trigonal zinc tin arsenide [No. 156], (11-20) facet, 8.4 Å thick film | GGA-PBE | ionization potential: 4.94 eV
tetragonal lithium aluminate [No. 92], (001) facet, 4.7 Å thick film | GGA-PBE | ionization potential: 6.15 eV
Cd2AsBr [P3m1], (11-20) surface, 4.5 Å film | GGA-PBEsol | ionization potential: 5.50 eV
hexagonal magnesium telluride [No. 181], (10-10) facet, 14.2 Å thick film | HSE06@PBE | ionization potential: 6.14 eV
tetragonal Pb3Sn2SeTe4 [No. 107], (100) facet, 4.5 Å thick film | GGA-PBEsol | ionization potential: 4.61 eV
orthorhombic SnSi2Ge3 [No. 44], (010) facet, 12.1 Å slab, dangling bonds saturated with H | GGA-PBEsol | ionization potential: 4.17 eV
tetragonal LiBeAs [No. 129], (001) facet, 12.1 Å thick film | vdW-DF-C09 | ionization potential: 3.14 eV
Ga3Te2Se, atomically thin sheet | r²SCAN (remark: doubtful) | ionization potential: 5.43 eV
hexagonal boron nitride [No. 187], atomically thin sheet, 3 layers thick | HSE | ionization potential: 6.60 eV
monoclinic yttrium niobate [No. 13], (001) facet, 10.5 Å thick film | PBE0@PBE | ionization potential: 8.79 eV
In3Ga2As4Sb [Imm2], (100) surface, 4.2 Å film | PBE+D3(BJ) | ionization potential: 4.88 eV
magnesium titanate, atomically thin sheet | r²SCAN | ionization potential: 5.39 eV
LaAlO3 [I4/mcm], (100) surface, 8.1 Å film | PBE+D3(BJ) | ionization potential: 6.08 eV
orthorhombic thallium metavanadate [No. 57], (010) facet, 16.4 Å thick film | r²SCANh | ionization potential: 7.68 eV
trigonal InGaPSb [No. 156], (11-20) facet, 4.3 Å thick film | PBE+D3(BJ) | ionization potential: 5.06 eV
monoclinic YGaO3 [No. 12], (001) facet, 6.0 Å thick film | GGA-PBE | ionization potential: 6.37 eV